{"formula": "La6Ir3As", "sg": "No. 11", "case": "Ir-193 Mossbauer data", "xc": "r2SCAN", "⟨δ⟩ relative to Ir metal [mm/s]": 3.51}
{"formula": "NdCo2As2", "sg": "No. 139", "xc": "r2SCAN", "average interband contribution to Im(ε) in the 800–2500 nm range": 25}
{"formula": "BaU2O7", "sg": "No. 141", "xc": "r2SCAN", "bulk modulus B [GPa]": 80}
{"formula": "Cs2AuF4", "sg": "No. 123", "xc": "r2SCAN", "5p orbital population per Cs atom (occupied states)": 6.0, "Cs 5p-band center vs. VBM (occupied states) [eV]": -7.22, "5d orbital population per Au atom (occupied states)": 9.1, "Au 5d-band center vs. VBM (occupied states) [eV]": -3.37, "2p orbital population per F atom (occupied states)": 5.7, "F 2p-band center vs. VBM (occupied states) [eV]": -3.76}